Computed values

When MgZn₅O₆ (space group R3) is calculated with BLYP, the directionally averaged hole effective mass (harmonic mean) is 0.627 mₑ. When Pb2HfSnO6 (space group P4/mmm) is calculated with revTPSS, the directionally averaged hole effective mass (harmonic mean) is 1.590 mₑ. We ran DFT-PBEsol on SrPbTi₂O₆ (space group P4mm) and found that its directionally averaged hole effective mass (harmonic mean) is 0.511 mₑ. When Ga₄Se₃S (space group P3m1) (ε_biax = +1% in the (0001) plane) is calculated with PBE+D3(BJ), the directionally averaged hole effective mass (harmonic mean) is 0.228 mₑ, the strain energy is 1.468 meV/atom and the mean in-plane normal stress in the tension-positive convention is 1.111 GPa.